Simulation summary

Task: estimate the r2SCAN+rVV10 result for a neutral copper monovacancy (site 2 of 3) in AuCu6Sn5 (P-6m2) (36-atom simulation cell, with respect to the elemental phases).
Answer: formation energy 0.55 eV